Computed values

In experiments on InGaO3 (β-Ga2O3 type, C2/m), the band gap is 3.3 eV (approximate). DFT-HSE06 predicts that rhombohedral InGaO3 (#161) has a theoretical smallest direct band-gap energy Eg,dir of 3.50 eV and a theoretical Eg (with SOC) of 3.43 eV. DFT-HSE06 gives tetragonal SrLa2Sc2Al2SiO12 (#142) a theoretical smallest direct band-gap energy Eg,dir of 5.38 eV, a theoretical Eg (with SOC) of 5.36 eV, a mass density of 4.77 g/cm³ and a formation energy ΔEcp relative to the most competing phases of 24 meV/atom.